We ran r²SCAN+rVV10 on r²SCAN geometries on cleavage through a sheet of Bi on Ir sites in the (111) plane of Ir in Fm-3m (3.91 Bi per nm² or 1 per 4 primitive cells of the plane, neutral cell, cut between atomic planes 2.22 Å apart) (remark: not checked against measurements) and found that its change in work of separation per Bi solute atom vs. the undoped crystal, without surface relaxation is -2.22 eV, its peak cohesive stress in unrelaxed cleavage, approximated by the stress at r2SCAN's peak-stress opening is 32.7 GPa and its relative change in maximum cleavage stress with respect to the pristine crystal, estimated at the separation where the r²SCAN traction peaks is -27.5 %.